Simulation summary

the reaction Si2H6* → SiH3SiH2* + H* on Si-terminated PtSi(011) (axes b < a < c) precovered with 5.1 F per nm², 1.58 nm² cell by rev-vdW-DF2 -> Si-H bond length in the transition state (breaking bond) 1.95 angstrom, magnitude of the TS imaginary frequency with the slab atoms held fixed 221 cm^-1, q_Bader(ads) at the TS 0.39 e, ΔE_ZPE‡ for the forward reaction -0.03 eV